Computed values

crystal & symmetry & system & method & electronic density of states near the Fermi level (within about 0.2 eV) [states/eV per atom] \\
\hline
Ba$_2$Sr$_3$Ca$_4$(100) & C2/m & film thickness 8.3 Å & HISS+SOC & 1.182 \\